Computed values

Task: estimate the PBEsol result for Au4Mo (space group C2/m).
Answer: density 17.62 g/cm³, mean distance to the nearest neighbour 2.821 Å, lattice constant a 9.014 Å, lattice constant b 4.088 Å, lattice constant c 6.359 Å and β of the conventional cell 134.7 °

Task: estimate the r2SCAN result for CoRh5 (space group P-3m1) (-0.5% equibiaxial strain in (0001)) (remark: doubtful).
Answer: orbital moment of the most magnetic element 0.102 μB, energy relative to the unstrained cell 1.217 meV/atom and mean in-plane stress, positive in tension -2.942 GPa

Q: What does PBEsol+DMFT give for Ca2MnBiO6 (space group C2/m) (-1.6% uniaxial strain along [010])?
A: The calculated band gap is 0.00 eV.

Task: estimate the PET-OMat-S (machine-learned potential) result for Fe2ReSi3 (space group Cmmm).
Answer: lowest optical phonon at the zone centre (negative if imaginary) 130.1 cm⁻¹

Q: What does B1WC give for Cu4GeSe6SiTe2Zn2 (space group Pm)?
A: The calculated band gap is 0.87 eV.

Q: What does PBEsol+DMFT give for Al3GaMn (space group Imma) (+1.5% biaxial (001) strain at constant perpendicular cell length)?
A: The largest lasting moment of a d shell in the paramagnet is 0.608 μB, the largest instantaneous moment of a d shell is 2.011 μB and the mass enhancement of the quasiparticles is 1.529.

Task: estimate the revPBE0 result for LiSbSe2 (space group R-3m).
Answer: calculated band gap 1.85 eV

Q: What does vdW-DF give for Pd2AuTe6 (space group P-31m)?
A: The density of states within about 0.2 eV of the Fermi level is 0.528 states/eV per atom.

Task: estimate the HSE06 result for AsBaO3 (space group Fm-3m).
Answer: calculated smallest direct gap 2.757 eV

Task: estimate the SevenNet-0 (machine-learned potential) result for Pb2S4SnZn (space group Pmm2).
Answer: formation energy -0.46 eV per atom

Task: estimate the PET-OMAD-S+D3(BJ) (machine-learned potential) result for CuP2ScSe6 (space group P-31c).
Answer: formation energy -0.46 eV per atom

Q: What does vdW-DF2 give for Ge4VW (space group C2/m) (-1.6% equibiaxial strain in (100))?
A: The density of states within about 0.2 eV of the Fermi level is 0.481 states/eV per atom, the energy relative to the unstrained cell is 6.926 meV/atom and the mean in-plane stress, positive in tension is -4.098 GPa.